Calculated properties

Mg5Au4Ge (P4/mmm) by r²SCAN => mean atoms-in-molecules (AIM) charge on Mg 1.61 e, mean atoms-in-molecules (AIM) charge on Au -1.66 e, mean atoms-in-molecules (AIM) charge on Ge -1.41 e
TiTaF (Cm) by r²SCAN+rVV10 => mean atoms-in-molecules (AIM) charge on Ti 1.20 e, mean atoms-in-molecules (AIM) charge on Ta -0.42 e, mean atoms-in-molecules (AIM) charge on F -0.78 e
Sr2IrGa (R3m) by r²SCAN+rVV10 => mean atoms-in-molecules (AIM) charge on Sr 0.96 e, mean atoms-in-molecules (AIM) charge on Ir -1.87 e, mean atoms-in-molecules (AIM) charge on Ga -0.05 e
Sc6Ir5Ag (Immm) by r²SCAN => mean atoms-in-molecules (AIM) charge on Sc 1.62 e, mean atoms-in-molecules (AIM) charge on Ir -1.78 e, mean atoms-in-molecules (AIM) charge on Ag -0.85 e
MgPTe3 (R-3) by r²SCAN+rVV10 => mean atoms-in-molecules (AIM) charge on Mg 1.63 e, mean atoms-in-molecules (AIM) charge on P -0.17 e, mean atoms-in-molecules (AIM) charge on Te -0.49 e
PrFeSb3 (Pbcm) by r²SCAN => mean atoms-in-molecules (AIM) charge on Pr 1.52 e, mean atoms-in-molecules (AIM) charge on Fe 0.17 e, mean atoms-in-molecules (AIM) charge on Sb -0.56 e
CsBiZn2Br8 (R-3) by r²SCAN+rVV10 => mean atoms-in-molecules (AIM) charge on Cs 0.87 e, mean atoms-in-molecules (AIM) charge on Bi 1.55 e, mean atoms-in-molecules (AIM) charge on Zn 1.02 e, mean atoms-in-molecules (AIM) charge on Br -0.56 e
Mn3Zn7 (C2/m) by r²SCAN => mean atoms-in-molecules (AIM) charge on Mn 0.42 e, mean atoms-in-molecules (AIM) charge on Zn -0.18 e
NaBa2Ag2 (P4/mbm) by r²SCAN => mean atoms-in-molecules (AIM) charge on Na 0.41 e, mean atoms-in-molecules (AIM) charge on Ba 1.09 e, mean atoms-in-molecules (AIM) charge on Ag -1.30 e
Ca2Zn12Ga5 (R-3m) by r²SCAN => mean atoms-in-molecules (AIM) charge on Ca 1.35 e, mean atoms-in-molecules (AIM) charge on Zn -0.14 e, mean atoms-in-molecules (AIM) charge on Ga -0.20 e
SrPF (Cmcm) by r²SCAN => mean atoms-in-molecules (AIM) charge on Sr 1.60 e, mean atoms-in-molecules (AIM) charge on P -0.74 e, mean atoms-in-molecules (AIM) charge on F -0.87 e
Na2TlCl5 (Cmcm) by r²SCAN+rVV10 => mean atoms-in-molecules (AIM) charge on Na 0.89 e, mean atoms-in-molecules (AIM) charge on Tl 1.40 e, mean atoms-in-molecules (AIM) charge on Cl -0.63 e